Simulation summary

Task: estimate the RPBE//rev-vdW-DF2 result for NH3* on p-cymene-precovered Ru(10-15) (0.6 cymene/nm²) (1.69 nm² cell, cymene: p-cymene) (remark: the same calculation in rev-vdW-DF2 missed its lab check on clean surfaces; the search may have missed a lower arrangement of the layer).
Answer: adsorption energy (negative if bound) -0.71 eV

Q: What does ωB97M-V//r2SCAN+rVV10 give for SiMe3(NMe2) adsorbed on bare tetragonal SrTiO3(001), SrO-ended (coverage 0.83 per nm², intact) (remark: not checked against measurements; the real surface's reconstruction is left out)?
A: The adsorption energy (negative if bound) is -1.09 eV.